| compound | space group | system | functional | remark | result |
|---|---|---|---|---|---|
| hexagonal Ru (ruthenium) | P6_3/mmc, no. 194 | Cl bound to a monovacancy, Cl at a site neighboring 9 Ru | r2SCAN | - | net Bader charge of chlorine -0.47 e; Cl Bader volume 13.4 Å^3 |
| A-type lanthanum oxide | - | lead substitutional on lanthanum (PbLa) | r2SCAN | - | Q_Bader(Pb), q = +1 2.01 e; Q_Bader(Pb), q = -1 1.29 e |
| cubic W (tungsten) | Im-3m, no. 229 | freestanding 0.67-nm-thick (110)-oriented thin film, 3 monolayers | r2SCAN | this method missed its lab check on elements' work functions | workfunction ϕ 4.91 eV |
| initially bare Si(100), with buckled dimers (p(2×2)), after adsorbing 10.2 Cl per nm² | - | reaction HCl(g) → Cl(surface) + 1/2 H2(g), 1.18 nm² cell | RPBE//r2SCAN+rVV10 | r2SCAN+rVV10 missed its lab check on metals; a rebuilt layer, which a real surface needn't reach | coverage-averaged reaction energy, 0 → this coverage -0.97 eV |
| one Cl2 molecule on free-standing monolayer h-BN with a ten-atom hole (two fused rings) whose 8 rim atoms each carry one H | - | the relaxed defect's two sides differ, and one is called the upper, in its physisorption well on the upper side | r2SCAN+rVV10 | the molecule can also react with the sheet | height of its centre of mass above the sheet's mid-plane 3.34 Å; lateral distance of the center of mass from the defect center 2.40 Å; acute angle between the molecule's axis and the sheet's normal 16 degrees; Bader charge of the molecule -0.10 e; closest Cl(molecule)···N(sheet) contact 2.66 Å; closest Cl(molecule)···B(sheet) contact 3.12 Å |
| reaction RhF6(g) + 4 [Al(CH3)2Cl]2(g) + 9/2 H2(g) → RhAl(s) + 4 Al(CH3)Cl2(g) + 3 Al(CH3)F2(g) + 9 CH4(g) | - | - | ωB97M(2) with measured sublimation enthalpies and rev-vdW-DF2's formation energy of the solid | the same calculation in ωB97M-V missed its lab check | change in enthalpy on reaction, ΔH, at 298 K -19.43 eV |
| elementary step NH3* + F* → NH2* + HF* on Ir(111) | - | - | rev-vdW-DF2 | not checked against measurements | reaction energy with each species adsorbed separately 0.38 eV |
| low-density a-InGaZnO4 (ρ = 5.24 g/cm³) | - | O atom (bonded to 1 In and 2 Ga; 2.79 Å from the defect) at an O vacancy holding one H (charge -1; as H on metal; the missing O was bonded to 2 Ga and 1 Zn; nearest metals Ga at 1.8 Å, Zn at 2.0 Å, Ga at 2.8 Å, Zn at 3.1 Å and Zn at 3.6 Å) | LAK on r2SCAN geometries | such values missed their lab check; a learned potential made the glass; it may ionize in a larger cell; metals trap two of the electrons, and in HSE06 such forms are almost never as stable as charge +1 | C_Q(¹⁷O) 4.68 MHz |